Within PBE+D3(BJ), MoWS2Se2 (P-6m2) is found to have an average volume per atom of 19 Å3/atom.